Calculated properties

1. alpha-quartz GeO2 in P3121, P on Ge's site next to Si on Ge's site: HSE06 (remark: P_Ge–Si_Ge(-1) has rearranged away from the named sites; the host may rearrange around P_Ge–Si_Ge(-1); the host may rearrange around P_Ge(-1)) binding energy (positive if they attract) (P_Ge(-1) + Si_Ge(0) → P_Ge–Si_Ge(-1)) 0.02 eV
2. columbite Nb2CaO6(010) slab, terminated by 2 O over 2 O and 2 O, from the bulk band edges: r²SCAN electron affinity 3.67 eV